Simulation summary

BaSm2PtO5 (P4/mbm) (at 300 K) was studied in DFT (r2SCAN), where its third-order force as a percentage of the second-order force for classical thermal displacements equals 16, its percent of heat-carrying phonon scattering due to four-phonon processes equals 10 and its wave-like tunneling share of κL in percent equals 14.

Within DFT (r2SCAN), BaCaGa4O8 (Imm2) (at 600 K) is found to have a third-order force as a percentage of the second-order force for classical thermal displacements of 25, a percent of heat-carrying phonon scattering due to four-phonon processes of 19 and a wave-like tunneling share of κL in percent of 34.